DFT results

r2SCAN+rVV10 run on wurtzite CoO(0001) with 5.7 bridging OH per nm² (a model of native cobalt oxide), inhibitor layer of 3-hexyne (bound by hexyne + H* → C6H11*), surface cell area 1.40 nm², 0.7 molecules nm⁻² (remark: this layer may not form) finished: mean C-Co bond length to the surface = 2.14 Å, mean C-O bond length to the surface = 1.29 Å, Bader charge of the largest adsorbed moiety of a molecule, averaged over the molecules = 0.63 e, inhibitor-induced change in the dipole moment of the cell, relative to the uninhibited surface, positive if its positive end points away from the surface = 0.12 e Å